- hydrogen-covered (111) surface of silicon, reaction GeH3SiH3(g) + H* → SiH3* + GeH4(g) (exchange with a surface group; the molecule's Si atom gives one of its own H atoms to the leaving group, and takes the surface's) at a surface Si atom, slab area 1.15 nm² per cell: HSE06-D3(BJ)//r²SCAN+rVV10 (remark: its k-points omit Γ, so the gap may be too wide) vacuum-referenced LUMO level of the slab after the step and desorption of any gaseous product -3.55 eV
- α-cristobalite SiO2(101) with 4.9 single silanols per nm², reaction O-H* + AlH3(NEtMe2) → O-AlH2(NEtMe2)* + H2 (first ligand exchange), 1.63 nm² cell: HSE06-D3(BJ)//r²SCAN+rVV10 vacuum-referenced LUMO level of the slab after the step and desorption of any gaseous product -0.68 eV
- (111) surface of germanium with every outermost atom terminated by a single hydrogen atom, etch step (*Ge)3GeH + N2O(g) → (*Ge)2GeH-O-*Ge + N2(g) (N2O inserting O into the Ge-Ge back bond), supercell cross-section 1.25 nm²: HSE06-D3(BJ)//r²SCAN+rVV10 (remark: its k-points omit Γ, so the gap may be too wide) E_LUMO − E_vac of the slab (after the step, any gaseous product desorbed) -3.14 eV